First-principles data

We ran PBEsol ΔSCF on r²SCAN+rVV10 geometries on a C atom (bonded to 3 H and Al; C-Al 1.94 Å) of intact adsorbed AlMe2(OiPr) on amorphous SiO2 after drying, with 1.4 free OH/nm² and exposed, strained Si centers (coverage 0.69 per nm²) (remark: not checked against measurements; one small patch, and a learned potential made the glass; the surface is metastable, as it has a lower form; at best metastable, as a reacted form is lower) and found that its ΔEB(C 1s) relative to gaseous Me2AlOiPr (reference C bound to 3 H and Al) is -0.78 eV.